Computed values

Q: What does DD-PBE0 on HSE06 geometries give for F incorporated on the O sublattice neighboring F incorporated on the O sublattice in ordered Hf<sub>0.5</sub>Zr<sub>0.5</sub>O<sub>2</sub> (Pc) (polar orthorhombic phase, Hf and Zr in alternate (001) planes, charge +1, spin 1/2, on the O site with 1 Hf and 2 Zr at a mean 2.11 Å and the O site with 2 Hf and 1 Zr at a mean 2.11 Å, about C1 symmetry, nucleus: O with 2 Hf at 2.02 to 2.15 Å and 1 Zr at 2.14 Å, 3.52 Å from the atom with the most spin) (remark: this charge is never the stable one)?
A: The isotropic ¹⁷O hyperfine coupling a is -17.0 MHz, the axial ¹⁷O hyperfine coupling b (A∥ = a + 2b) is -2.41 MHz, the quadrupole coupling eQVzz/h of ¹⁷O is 1.75 MHz and the net spin on the atom (in its Voronoi cell) is 0.041 electrons.

Task: estimate the RPBE on r2SCAN+rVV10 geometries result for a shorted capacitor of polar (Pca21) Hf0.5Zr0.5O2 (001) between W(110) electrodes (8 cation planes thick, ordered alloy, bcc W strained to fit the film, abrupt single-domain model, polarization counted from cubic fluorite, with Pt in place of the metal of the electrode's first plane at its top interface) (remark: not checked against measurements; an electrode reconstructed).
Answer: difference between the polarities in the two interfaces' mean electron barrier (polarized up minus down) 0.27 eV and energy difference between the polarities (polarized up minus down) -0.64 J/m²